{"compound": "Ru", "space_group": "P6_3/mmc", "system": "surface step with line direction [0001] on the (10-10) plane, vicinal surface: (2-1-10), unreconstructed, step height: one layer, terrace width: 4.0 Å, terrace termination: short d12, edge termination: 2nd lowest PBEsol energy, min. CN: 5 (Ru)", "method": "RPBE on rescaled PBEsol geometries", "remark": "such dipoles came out smaller than the few measured ones", "step dipole moment per repeat unit (positive when it reduces the work function) [D]": 0.332}
{"compound": "amorphous HfO2 network", "system": "reaction Hf-O + H2 → Hf-H + H-O of one molecule with one Hf-O bond, one representative bond of length 2.17 Å between the attacked Hf (bound to 7 O) and the departing O (bound to 4 Hf, at 101°, 106° and 130° to the bond)", "method": "r2SCAN+rVV10", "remark": "not checked against measurements; a learned potential made the glass; the search is unsure in glasses with a metal", "encounter complex energy relative to the infinitely separated molecule and glass [eV]": 0.36}
{"compound": "B at the Σ7 (321)[-111] symmetric tilt grain boundary in bcc W", "system": "one solute atom per 0.94 nm²", "method": "RPBE", "remark": "the same calculation in r2SCAN missed its lab check", "ΔE_seg for the lowest-energy segregation site, bulk W interstitial reference (negative = attractive) [eV]": -3.22}
{"compound": "*CH3N(C)CH2C(CH2)O + *O → *CH3N(C)CH2C(CH)O + *OH on Ni(111)", "method": "rev-vdW-DF2", "dTS(C-H), breaking bond [Å]": 1.46, "H–O distance in the transition state, forming bond [Å]": 1.26, "ν‡ (magnitude of the imaginary frequency, fixed slab) [1/cm]": 1565, "net Bader charge on the adsorbate in the activated complex [e]": -1.55, "ZPE(TS) − ZPE(reactant state) [eV]": -0.15}
{"compound": "polar orthorhombic (Pca21) HfO2 with Al on 6.25% of the cation sites, Ti on 3.12% of the cation sites and compensating vacancies on 1.56% of the O sites", "system": "stress-free, one quasi-random Hf29Al2TiO63 cell, lowest unconstrained path found for polarization reversal in 32 formula units", "method": "PBEsol", "remark": "not checked against measurements; the saddle is unconfirmed", "barrier height for polarization switching [meV per formula unit]": 35.5}
{"compound": "rutile TiO2 with 1 Mg for Ti and 1 O vacancy in 8 formula units", "system": "lowest arrangement found, (101) film clamped to the lattice of SnO2, space group P1, the ideal rutile cell's axes, single domain at 0 K and fixed strain", "method": "r2SCAN+rVV10 with PBEsol's Born charges and ε∞", "remark": "this method missed its lab check; for one orientation of the dopants; the cell is polar, so this may be a frozen ferroelectric's response; r2SCAN+rVV10 missed a lab check of how strain shifts anatase's soft mode; undoped rutile TiO2 comes out much too soft", "out-of-plane polarization change ΔP⊥ under a field of 1 MV/cm applied in the softer sense [μC/cm²]": 8.69, "energy stored per unit volume at a through-thickness field of 1 MV/cm of the softer polarity [J/cm³]": 4.52}
{"compound": "4H-SiC", "space_group": "P63mc", "system": "interstitial C, 4H polytype, charge 0, spin 1, about Cs symmetry, nucleus: Si with 4 C at 1.78 to 1.88 Å, 1.78 Å from the atom with the most spin, mean of 2 alike", "method": "PBEsol on HSE06 geometries", "Voronoi atomic spin population ρ [electrons]": 0.053}
{"compound": "hydroxylated α-cristobalite SiO2(101) with 4.9 single silanols per nm²", "system": "reaction O-SiMe3* + ZnEt2 → O-ZnEt* + SiMe3Et (inhibitor's displacement; following O-H* + SiMe3(NMe2) → O-SiMe3* + HNMe2; the grafted Si is bonded to one O of the surface), in-plane supercell area 1.63 nm²", "method": "RPBE//r2SCAN+rVV10", "remark": "not checked against measurements", "activation energy from the adsorbed state [eV]": 2.42, "saddle-point energy relative to the separated reactants [eV]": 2.87, "reverse barrier height with respect to the products in their adsorbed state [eV]": 2.28, "overall energy barrier including desorption (largest rise from any state to a later one) [eV]": 2.87}
{"compound": "Hf-substituted rutile TiO2 (3 Hf_Ti per 8-f.u. cell)", "system": "single SQS, zero stress, space group Imm2, ideal rutile axes with a ≤ b", "method": "PBEsol", "remark": "not checked against measurements", "unit-cell dimension a [Å]": 4.703, "b lattice parameter [Å]": 4.703, "c lattice parameter [Å]": 3.044, "volume per formula unit [Å3]": 33.66, "largest cell-angle deviation Δθ_max from 90° [deg]": 1.0}
{"compound": "rutile TiO2 supercell (8 formula units) containing 1 oxygen vacancy and 1 Mg substituting for Ti", "system": "most stable candidate in the search, +2% biaxially strained (001) layer with monoclinic Cm symmetry", "method": "HSE06 on r2SCAN+rVV10 geometries", "remark": "not checked against measurements", "calculated bandgap [eV]": 3.8}
{"compound": "CuAl2", "space_group": "I4/mcm", "system": "free-standing (110) nanofilm (thickness 0.57 nm), atomic layers: 5, termination: Al on both faces, as-cut spacing to next Al layer: 1.35 Å, adsorbate: ordered F on top face, coverage: 4.9 atoms/nm², temperature: 300 K, transport direction: [1-1-1]", "method": "RPBE on rescaled r2SCAN geometries", "remark": "not checked against measurements", "width-normalised Sharvin conductance GSh/W [G₀/nm]": 4.93, "ballistic conductance per unit area [×10¹⁵ S/m²]": 0.663, "ballistic conductance per area normalized to the bulk value": 0.682, "bulk-normalized conductivity (CRTA, same τ as bulk)": 0.420, "ballistic conductance normalized to the clean-film value in the same crystallographic direction": 0.633}
{"compound": "CsCl-type RhAl containing a Σ17 (530)[001] symmetric tilt boundary", "method": "RPBE", "remark": "not checked against measurements", "work of separation into two free surfaces [J m⁻²]": 2.38}
{"compound": "β-Si3N4", "space_group": "P6_3/m", "system": "B substitutional on Si (BSi), charge -1, Cs symmetry, local vibrational mode: the 2nd highest of 3, mostly of atoms other than the defect's B, in a phonon gap", "method": "r²SCAN", "normalised kinetic energy distribution (KED) weight of the Si atom contributing 3rd most to the mode out of 5 nearby": 0.06, "fractional contribution of a nearby silicon atom to the kinetic energy of the mode (4th highest of 5 such contributions)": 0.03, "fractional contribution of a nearby silicon atom to the kinetic energy of the mode (5th highest of 5 such contributions)": 0.02}
{"compound": "fcc Ir", "space_group": "Fm-3m", "system": "Ag migration by the vacancy mechanism, path: the lowest for long-range travel, on Ir's site, paired with a vacancy of Ir", "method": "r²SCAN", "remark": "the same calculation in PBEsol missed its lab check", "migration volume ΔVm = ∂Em/∂P [Å3]": 3.5, "dE_m/dε for in-plane biaxial strain, (111) plane (ε > 0 in tension, min. over orientations) [meV/%]": -168, "strain derivative of the migration barrier for biaxial strain in the (111) plane (tensile positive), maximum over orientations [meV/%]": -77, "smallest signed change in migration barrier per unit tensile strain over all orientations, uniaxial stress along [100] [meV/%]": -192, "max. dE_m/dε over orientations (uniaxial stress ∥ [100], tensile ε > 0) [meV/%]": 57}
{"compound": "InGaZnO4", "space_group": "P2/m", "system": "antisite Zn on the Ga sublattice (ZnGa), ordered-cation model, N↑ − N↓ equivalent to 1 μB at q = 0 and 0 μB at q = -1", "method": "DD-r2SCAN + one-dimensional multiphonon theory with HSE06 coupling", "remark": "the carrier changes its orbital on the way; other routes probably dominate; such values missed their lab check badly, and real capture can be far faster", "direct non-radiative multiphonon capture cross-section for electrons at 300 K, defect initially in charge state 0 [cm²]": 5.8e-22}
{"compound": "180° DW on (10-10) in wurtzite-type AlN", "system": "IDB* zigzag inversion domain boundary, +2% biaxial strain perpendicular to the c axis", "method": "r2SCAN+rVV10", "avg. Al bond length, mid-domain [Å]": 1.908, "average aluminum bond length at the domain wall [Å]": 1.904, "average Al bond length at the saddle point of domain-wall motion [Å]": 1.919}